Calculated properties

* single Sn impurity in porous organosilicate glass (SiCOH) with methyl groups numbering two-thirds of the Si atoms, charge 0, mean over cells: DD-PBE0 on r2SCAN geometries (remark: not checked against measurements; the glass is a bond-switching model) barrier to migrate 10 Å from its lowest site 2.31 eV